## BO3SbSr3 (P6_3/mmc, #194), temperature: 300, mass of: Sb, mass: 35.6
Boltzmann equation in r2SCAN+rVV10, with Sb's mass set to 35.6 results
share of the lattice thermal conductivity that is tunnelling between modes at 300 K by the Boltzmann equation in r2SCAN, with one element's mass changed: 3.36 %
share of the heat-carrying phonons' scattering that is by four-phonon collisions at 300 K by the Boltzmann equation in r2SCAN, with one element's mass changed: 5.6 %
free path beyond which half of the heat is carried at 300 K by the Boltzmann equation in r2SCAN, with one element's mass changed: 51.2 nm
lattice thermal conductivity along a at 300 K by the Boltzmann equation in r2SCAN, with one element's mass changed: 3.74 W/(m K)
lattice thermal conductivity along b at 300 K by the Boltzmann equation in r2SCAN, with one element's mass changed: 3.74 W/(m K)
lattice thermal conductivity along c at 300 K by the Boltzmann equation in r2SCAN, with one element's mass changed: 3.33 W/(m K)

## NdCoRuSi2 (I-4m2)
DFT-r2SCAN results
density: 7.34 g/cm³
energy above competing phases: 7 meV/atom
states at Fermi level: 0.41 per eV per atom